Calculated properties

16-µm-thick diamond-cubic carbon drift layer doped at 4×10¹⁵ cm⁻³; DFT-PBEsol; energy above the binaries 0.0 meV per atom
2H-GaN voltage-blocking layer 3 µm thick with 1e16 cm-3 doping; DFT-PBEsol; energy above the binaries 0.0 meV per atom
layer of sphalerite-structure BN 20 micrometres thick containing 2 × 10¹⁵ dopants per cubic centimetre; DFT-PBEsol; energy above the binaries 0.0 meV per atom
cubic (3C) AlGa3N4 film 7 microns thick with a dopant density of 1 x 10^16 cm^-3; DFT-PBEsol; energy above the binaries 11.9 meV per atom
7 µm of 3C-AlN, doped to 1e16 cm⁻³; DFT-PBEsol; energy above the binaries 22.7 meV per atom
2H-AlGaN2 voltage-blocking layer 10 µm thick with 1e16 cm-3 doping; DFT-PBEsol; energy above the binaries 7.9 meV per atom
0.8 um Ga3InP4 (dopant conc. 1E+16 cm-3); DFT-PBEsol; energy above the binaries 21.0 meV per atom
layer of sphalerite-structure SiC 4 micrometres thick containing 7 × 10¹⁵ dopants per cubic centimetre; DFT-PBEsol; energy above the binaries 0.0 meV per atom